DFT results

[PBEsol] In2AlGaS3Se, sheet: formation energy from the elements = -0.61 eV/atom
[SG4] Sc4Te4Se (space group C2/m) (remark: doubtful: it includes the strain energy of another functional's geometry): formation energy from the elements = -1.32 eV/atom
[HSE06] KRbSe5 (space group Cm, No. 8): formation energy from the elements = -0.62 eV/atom
[r2SCAN] AgSr2Ge2 (space group C2/m, No. 12): formation energy from the elements = -0.59 eV/atom
[SG4] Ag2SrSiTe3Se (space group P1, No. 1): formation energy from the elements = -0.49 eV/atom
[PBEsol] KNa2Au3P2 (space group R-3m): formation energy from the elements = -0.42 eV/atom
[LDA] YCo5 (space group P6/mmm) (remark: doubtful: it includes the strain energy of another functional's geometry): formation energy from the elements = -0.10 eV/atom
[r2SCAN] Ag2TiHf (space group P4mm, No. 99): formation energy from the elements = -0.07 eV/atom
[MACE-MPA-0 (machine-learned potential)] Al4Au3Rh3Fe2 (space group I4/mmm, No. 139) (remark: doubtful: it relaxed to a cell whose proportions differ from the given one's by over 8%): formation energy from the elements = -0.42 eV/atom
[HSE06] CuAu2Y3Mg3 (space group P-62m, No. 189) (remark: doubtful: it includes the strain energy of another functional's geometry): formation energy from the elements = -0.56 eV/atom
[r2SCAN] HgCdSSe (space group Cm, No. 8): formation energy from the elements = -0.48 eV/atom
[LDA] SrCa5Ir2O12 (space group P1) (remark: doubtful: it includes the strain energy of another functional's geometry): formation energy from the elements = -2.46 eV/atom
[vdW-DF2] TiHfGe4 (space group Amm2, No. 38) (remark: doubtful: it includes the strain energy of another functional's geometry): formation energy from the elements = -0.07 eV/atom
[mBEEF] Al4CdSb4S (space group R3m, No. 160) (remark: doubtful: it includes the strain energy of another functional's geometry): formation energy from the elements = -0.40 eV/atom
[LDA] IrSrO4 (space group C2/c, No. 15) (remark: doubtful: it includes the strain energy of another functional's geometry): formation energy from the elements = -1.85 eV/atom
[LAK] Li3K5O4 (space group P-43m, No. 215) (remark: doubtful: it includes the strain energy of another functional's geometry): formation energy from the elements = -1.20 eV/atom
[SOGGA] TlLa5S4 (space group I4/m, No. 87): formation energy from the elements = -1.79 eV/atom
[r2SCAN] CaGa4 (space group C2/m): formation energy from the elements = -0.42 eV/atom
[vdW-DF3-opt2] Cu7Ag (space group I4/mmm, No. 139) (remark: doubtful: it includes the strain energy of another functional's geometry): formation energy from the elements = 0.05 eV/atom
[PET-MAD-S 1.6 (machine-learned potential)] InCdZn6Ca8 (space group Cmmm, No. 65): formation energy from the elements = -0.30 eV/atom
[rev-vdW-DF2] Hf2Te3Se (space group Pm, No. 6): formation energy from the elements = -0.94 eV/atom
[PET-OMat-S (machine-learned potential)] InZn3Sr2Ge4 (space group P-4m2, No. 115): formation energy from the elements = -0.33 eV/atom
[vdW-DF-cx] AlOsMoLi (space group F-43m, No. 216) (remark: doubtful: it includes the strain energy of another functional's geometry): formation energy from the elements = -0.24 eV/atom
[LDA] W3MnB8 (space group Pm, No. 6) (remark: doubtful: it includes the strain energy of another functional's geometry): formation energy from the elements = -0.33 eV/atom